DFT results

compound, symmetry, method, cell volume per atom [Å3/atom]
Y8Ge3I8, P-1, r²SCAN+rVV10, 33.2
V3O7, C2/m, r²SCAN, 13.3
Ca5Ti3F16, R-3m, r²SCAN, 12.6
Al3CrO5(OH)2, Cc, r²SCAN+U, 7.8